DFT-LDA run on Ca2 Cu1 Pt3 in No. 166, point defect Ca_Pt[0], 24-site supercell finished: density of states within about 0.4 eV of the Fermi level = 0.435 states/eV per atom
vdW-DF3-opt2 run on Ba4 Ga3 Ge1 in No. 25, point defect V_Ba[0] (next to 8 Ba, 5 Ga and 2 Ge), 32-site supercell finished: density of states within about 0.4 eV of the Fermi level = 0.886 states/eV per atom
GGA-PBEsol run on Ir1 Ni2 Zn4 in No. 139, point defect Ru_Ir, 1 of 4 replaced finished: density of states within about 0.4 eV of the Fermi level = 0.388 states/eV per atom
rVV10 run on Hf1 S8 Sn2 Ta1 in No. 12, point defect Sb_Sn, 1 of 4 replaced finished: density of states within about 0.4 eV of the Fermi level = 0.331 states/eV per atom
OFR2 run on Au1 Pd1 Ti6 in No. 200, point defect V_Ti[0], 32-site supercell finished: density of states within about 0.4 eV of the Fermi level = 1.257 states/eV per atom
rVV10 run on TiPtS4 in P-3m1, neutral Ti-on-Pt antisite, 36-atom cell finished: density of states within about 0.4 eV of the Fermi level = 0.267 states/eV per atom
GGA-PBEsol run on Cu1 Mg1 Pd2 in No. 139, point defect Cd_Pd (site 1 of 2), 1 of 16 replaced finished: density of states within about 0.4 eV of the Fermi level = 0.286 states/eV per atom
vdW-DF3-opt2 run on Bi2 Cu1 Zr6 in No. 189, point defect Pb_Bi, x_Pb = 16.7% finished: density of states within about 0.4 eV of the Fermi level = 0.941 states/eV per atom
r²SCAN+D3(BJ) run on Mo1 Nb1 Se6 W1 in No. 8 finished: density of states within about 0.4 eV of the Fermi level = 0.359 states/eV per atom, energy of mixing from NbMo2Se6 and NbW2Se6 in the Cm structure = -0.845 meV/atom
N12 run on φ-AgIn₂ in No. 140, point defect Hf_Ag, 1 of 8 replaced finished: density of states within about 0.4 eV of the Fermi level = 0.436 states/eV per atom
r²SCAN run on Ir2ZnGa in Fm-3m, neutral Ir vacancy, 32-atom cell finished: density of states within about 0.4 eV of the Fermi level = 0.310 states/eV per atom
r²SCAN run on Ba2LaFe3O9 in P-3m1, neutral La-on-Ba antisite, 45-atom cell finished: density of states within about 0.4 eV of the Fermi level = 0.202 states/eV per atom, spin polarisation near the Fermi level = -2.84 %, net spin moment of the cell = 38.65 μB, largest spin moment on one atom = 3.664 μB
N12 run on La2Ag3Cu2 in C2/m, neutral La vacancy, 28-atom cell finished: density of states within about 0.4 eV of the Fermi level = 0.683 states/eV per atom
BEEF-vdW run on C1 V2 in No. 164, point defect Y_V, 1 of 18 replaced finished: density of states within about 0.4 eV of the Fermi level = 0.702 states/eV per atom
DFT-LDA run on Ga2 In5 Sn4 in No. 12, point defect V_Sn[0] (8-fold site), 33-site supercell finished: density of states within about 0.4 eV of the Fermi level = 0.478 states/eV per atom
DFT-LDA run on Mg5LaAg4 in P4/mmm, neutral La vacancy, 40-atom cell finished: density of states within about 0.4 eV of the Fermi level = 0.386 states/eV per atom